Calculated properties

HfVC in Fmmm by PET-OMat-S (machine-learned potential) -> volume 12.4 Å³ per atom
trigonal La<sub>2</sub>CN<sub>2</sub>O<sub>2</sub> in P-3m1 by GGA-PBEsol -> elastic constant C33 175.2 GPa, elastic constant C44 8.45 GPa, Poisson's ratio (Hill average) 0.399
tetragonal beryllium copper indium telluride (Be<sub>2</sub>CuInTe<sub>4</sub>) in I-42m by GGA-PBEsol (remark: doubtful) -> mean electronic relative permittivity 9.955, long-wavelength refractive index (mean over directions) 3.155
NiCu2 in I4/mmm by r²SCAN -> resistivity times mean free path, ρλ (in the basal plane) 6.048 10⁻¹⁶ Ω m², resistivity times mean free path, ρλ (along c) 8.577 10⁻¹⁶ Ω m²
wurtzite BP in P6<sub>3</sub>mc, +1% (10-10) biaxial strain by PET-OMAD-S+D3(BJ) (machine-learned potential) -> energy relative to the unstrained cell 3.005 meV/atom, mean in-plane stress, positive in tension 4.129 GPa
Nb2AsP in Pc, +3.6% shear strain between [100] and [010] by PET-OMat-S+D3(BJ) (machine-learned potential) -> lowest optical phonon at the zone centre (negative if imaginary) 134.4 cm⁻¹
MgSiF6 in Fm-3m by r²SCAN -> lowest optical phonon at the zone centre (negative if imaginary) -56.57 cm⁻¹, mean electronic relative permittivity 1.810, long-wavelength refractive index (mean over directions) 1.345, birefringence (extraordinary less ordinary index) 0.000
tetragonal intermetallic CrMn<sub>2</sub>Ni in P4/mmm, [100] axis strained uniaxially by +0.75% by PET-OMat-S (machine-learned potential) -> lowest optical phonon at the zone centre (negative if imaginary) 163.4 cm⁻¹
Sn2TeSe4S2 in C2 by rVV10 -> volume 26.6 Å³ per atom
monoclinic magnesium cadmium zinc selenide (MgCdZnSe<sub>3</sub>) in Cm by r²SCAN+D3(BJ) -> hole mass (harmonic mean over directions) 0.393 m_e
rhombohedral strontium indium lead chloride (SrIn<sub>2</sub>PbCl<sub>6</sub>) in R3, lattice fixed to that of CaIn<sub>2</sub>PbCl<sub>6</sub> by DD-r²SCANH -> computed band gap 4.99 eV
tetragonal titanium rhodium germanide (TiRh<sub>2</sub>Ge<sub>2</sub>) in I4/mmm by HSE06 -> energy of formation -0.59 eV per atom
monoclinic Be<sub>2</sub>Sn<sub>2</sub>PAs<sub>3</sub> in C2, +1.5% (001) biaxial strain by r²SCAN -> lowest optical phonon at the zone centre (negative if imaginary) 89.04 cm⁻¹
Ta10MoW in C2/m, +1.5% biaxial strain in the (001) plane by HSE06 -> volume 17.9 Å³ per atom
FeBiTe in P21/c by MS0 -> volume 21.2 Å³ per atom
tetragonal MgZnGe<sub>2</sub>As<sub>4</sub> in I-4 by GGA-PBEsol -> energy of formation -0.17 eV per atom
orthorhombic cesium rubidium lithium phosphide (CsRbLi<sub>4</sub>P<sub>2</sub>) in Pmm2 by HSE06 -> energy of formation -0.59 eV per atom
trigonal thallium cadmium indium chloride (TlCdInCl<sub>6</sub>) in P312 by PET-MAD-S 1.6 (machine-learned potential) -> lowest optical phonon at the zone centre (negative if imaginary) 33.22 cm⁻¹
rhombohedral radium lanthanum bismuth oxide (Ra<sub>2</sub>LaBiO<sub>6</sub>) in R-3 by GGA-PBEsol -> lowest optical phonon at the zone centre (negative if imaginary) 20.42 cm⁻¹, mean electronic relative permittivity 5.037, long-wavelength refractive index (mean over directions) 2.244, birefringence (extraordinary less ordinary index) -0.021
tetragonal Ga<sub>2</sub>SiSe in I-42d, +1% (100) biaxial strain by HSE06 -> computed band gap 1.67 eV
rhombohedral sodium scandium silver chloride (NaScAg<sub>2</sub>Cl<sub>6</sub>) in R3 by MACE-MPA-0 (machine-learned potential) -> volume 25.0 Å³ per atom
rhombohedral In<sub>3</sub>Al<sub>2</sub>PSb<sub>4</sub> in R3m by PET-OMat-S (machine-learned potential) -> energy of formation -0.14 eV per atom
tetragonal intermetallic RbBaBi in P4/nmm by GGA-PBEsol -> volume 51.6 Å³ per atom
monoclinic Cd<sub>2</sub>Ge<sub>2</sub>PAs<sub>3</sub> in C2 by PET-OMAD-S (machine-learned potential) -> energy of formation -0.06 eV per atom